r2SCAN+D4 run on Ti₂AsTe₂ (space group R-3m, No. 166) finished: shear elastic modulus = 25 GPa, Young's modulus of elasticity = 63 GPa
r²SCAN run on Zn₅Pd₄Sr₂ (space group Fmmm, No. 69) finished: shear elastic modulus = 32 GPa, Young's modulus of elasticity = 85 GPa
r2SCAN+rVV10 run on PtCaSb (space group F-43m, No. 216) finished: shear elastic modulus = 28 GPa, Young's modulus of elasticity = 76 GPa
r²SCAN run on Ti₈N₇ (space group Fm-3m, No. 225) finished: shear elastic modulus = 153 GPa, Young's modulus of elasticity = 386 GPa
r²SCAN run on GaNi₂Y₂ (space group Immm, No. 71) finished: shear elastic modulus = 37 GPa, Young's modulus of elasticity = 98 GPa
r²SCAN run on RuZr₂ (space group P4/mmm, No. 123) finished: shear elastic modulus = 69 GPa, Young's modulus of elasticity = 177 GPa
PBEsol run on MgKSb (space group P4/nmm, No. 129) finished: shear elastic modulus = 15 GPa, Young's modulus of elasticity = 38 GPa
r²SCAN run on ZrSc₃Ge₃ (space group R3c, No. 161) finished: shear elastic modulus = 55 GPa, Young's modulus of elasticity = 137 GPa